compound, symmetry, system, method, surface energy per unit area [J/m2]
MnTe₂, No. 205, "(001) surface plane, film thickness 6.7 Å", PET-OMat-S (machine-learned potential), 0.3